First-principles data

| Crystal | Case | Theory | Remark | Result |
|---|---|---|---|---|
| clean (111) surface of aluminum | surface Al atom (bonded to 9 Al, and to N of the adsorbate; 0.1 Å above the adsorbate-free surface's top heavy atom; one of 2 alike) beside reacted NO (split into N (on Al) and O (on Al)), surface coverage 0.91 nm⁻² | RPBE ΔSCF on r2SCAN+rVV10 geometries | its lab check passed, but had no case like this; other products may be lower | BE(Al 2p3/2) relative to the Fermi edge with single-line experimental calibration 72.70 eV; Al 2p3/2 chemical shift referenced to the substrate's own Al 2p3/2 line 0.05 eV |
| monoclinic HfO2(-111) fluorinated to 18.3 F atoms/nm² | Cl atom (bonded to Ti, and to Hf of the surface) of intact adsorbed TiCl4, surface coverage 0.76 nm⁻² | HSE06 ΔSCF on r2SCAN+rVV10 geometries | its lab check passed, but had no case like this; the surface is metastable, as it has a lower form; partly dissociated, with a bond stretched by over 18%; a bond of the surface opens | binding energy Eb of the chlorine 2p3/2 level with respect to the vacuum level of the surface without adsorbates (calibrated to one measured line) 205.46 eV |
| aqueous cleavage of the Si-O bond of Si(OH)2-O in the ring Si(OH)2O(SiH2O)3 (a cluster model of SiO2) by HF2⁻ with NH4⁺ | 3 extra explicit H2O, [preassociated etchant] = 1 M, associative mechanism | PBE0-D3(BJ)/SMD//B3LYP-D4 | this method missed its lab check; the change with temperature is unreliable | log10 of the Eyring rate constant per bond (s⁻¹) at 80 °C and 1 M preassociated etchant 3.8 |
| the reaction Al(N(CH3)2)Cl* → Al(N(CH3)2)* + Cl* on Al-terminated Ni2Al3(10-11) | - | harmonic transition-state theory on RPBE//rev-vdW-DF2 | - | log₁₀ of the forward rate constant kf (s⁻¹) at 200 °C 6.2; log₁₀ of the forward rate constant kf (s⁻¹) at 300 °C 7.3; log₁₀ of the forward rate constant kf (s⁻¹) at 400 °C 8.1; log10 of the reverse reaction rate per site in s⁻¹ at unit coverages and 300 °C 8.1 |